[r²SCAN+rVV10] Cu (100) (Fm-3m) on TaAs (001) (I4_1md), coincidence cell 2: d_min (film–substrate) = 2.71 Å, contact potential across the interface = 0.445 eV
[r²SCAN+rVV10] AuSn (10-11) (P6_3/mmc) on BiPO4 (10-10) (P3_121): d_min (film–substrate) = 2.11 Å
[r²SCAN+rVV10] Pt5Se4 (001) (P2_1/c) on Ag2O (110) (Pn-3m): d_min (film–substrate) = 2.16 Å, interfacial dipole energy = 1.00 eV
[r²SCAN+rVV10] Na (100) (Im-3m) on Lu2Si2O7 (110) (C2/m): d_min (film–substrate) = 2.29 Å, interfacial dipole energy = 0.0287 eV
[r²SCAN+rVV10] Nb3Sn (111) (Pm-3n) on SrZn2As2 (0001) (P-3m1): d_min (film–substrate) = 2.59 Å, interfacial dipole energy = -0.594 eV
[r²SCAN+rVV10] Cmcm ScGe(111) on Pmn21 Te2SO7(010): d_min (film–substrate) = 2.04 Å, interfacial dipole energy = -1.29 eV
[r²SCAN+rVV10] TiN (100) (Fm-3m) on Si (110) (Fd-3m), coincidence cell 2: d_min (film–substrate) = 2.66 Å, interfacial dipole energy = -2.37 eV
[r²SCAN+rVV10] CuAl (001) (C2/m) on BaWO4 (001) (I4_1/a): d_min (film–substrate) = 1.84 Å, interfacial dipole energy = 1.15 eV
[r²SCAN+rVV10] La (0001) (P6_3/mmc) on CsPbF3 (100) (Pm-3m), coincidence cell 2: d_min (film–substrate) = 2.27 Å, interfacial dipole energy = 0.352 eV
[r²SCAN+rVV10] La2Sn2O7 (100) (Fd-3m) on KF (100) (Fm-3m): d_min (film–substrate) = 2.08 Å
[r²SCAN+rVV10] Fm-3m Ir2P(111) on P63mc InN(10-10): d_min (film–substrate) = 2.04 Å, interfacial dipole energy = 0.398 eV
[r²SCAN+rVV10] P63/mmc Tm(0001) on P42/mnm MgF2(100): d_min (film–substrate) = 2.18 Å, interfacial dipole energy = -0.628 eV
[r²SCAN+rVV10] MoTe2 (001) (P2_1/m) on Ba2ZnAs2 (010) (Ibam): d_min (film–substrate) = 3.58 Å, interfacial dipole energy = 2.01 eV
[r²SCAN+rVV10] NbIr3 (100) (Pm-3m) on ZrSe2 (0001) (P-3m1): d_min (film–substrate) = 2.44 Å, interfacial dipole energy = -0.157 eV
[r²SCAN+rVV10] NbN (100) (Fm-3m) on Rb2Te (111) (Fm-3m): d_min (film–substrate) = 3.13 Å, interfacial dipole energy = 1.61 eV
[r²SCAN+rVV10] AlPO4 (0001) (P3_121) on AlAsO4 (0001) (P3_121): d_min (film–substrate) = 1.74 Å
[r²SCAN+rVV10] HfC (100) (Fm-3m) on BN (100) (F-43m): d_min (film–substrate) = 1.58 Å, interfacial dipole energy = -0.657 eV
[r²SCAN+rVV10] ScF3 (110) (Pm-3m) on Si (100) (Fd-3m), coincidence cell 3: d_min (film–substrate) = 1.68 Å, interfacial dipole energy = 0.171 eV
[r²SCAN+rVV10] WN (10-10) (P-6m2) on Te (10-10) (P3_121), coincidence cell 2: d_min (film–substrate) = 2.79 Å, interfacial dipole energy = 0.677 eV
[r²SCAN+rVV10] TiAl3 (101) (I4/mmm) on SrSi6N8 (100) (Imm2), coincidence cell 2: d_min (film–substrate) = 1.86 Å, interfacial dipole energy = 0.0265 eV
[r²SCAN+rVV10] W (110) (Im-3m) on B6P (01-12) (R-3m): d_min (film–substrate) = 2.17 Å, interfacial dipole energy = 0.434 eV
[r²SCAN+rVV10] V8N (100) (P4_2/mnm) on LaAlO3 (11-20) (R-3c): d_min (film–substrate) = 1.97 Å, interfacial dipole energy = 1.52 eV
[r²SCAN+rVV10] VB2 (10-11) (P6/mmm) on Ba2NF (10-14) (R-3m): d_min (film–substrate) = 1.46 Å, interfacial dipole energy = 2.88 eV
[r²SCAN+rVV10] Cr3C2 (001) (Pnma) on GaP (110) (F-43m), coincidence cell 2: d_min (film–substrate) = 2.26 Å, interfacial dipole energy = 0.273 eV